Simulation summary

Q: What does r²SCAN+rVV10 give for monoclinic ordered Zr0.25Ti0.75O2 (Pm) (ε_[010] = +2.4%, uniaxial) (remark: doubtful)?
A: The me* is 4.00 m_0.

Q: What does HSE06 hybrid DFT give for rhombohedral lead hafnium sulfide PbHfS3 (R3c) (-2.4% biaxial strain parallel to (0001), zero out-of-plane strain)?
A: The me* is 0.37 m_0.

Q: What does HSE06 hybrid DFT give for monoclinic ordered AuCNSe0.5S0.5 (Pm)?
A: The me* is 1.09 m_0.

Task: estimate the r2SCAN meta-GGA result for tetragonal CdInGaGeN4 (I-4) (ε_[100] = -1%, uniaxial).
Answer: me* 0.11 m_0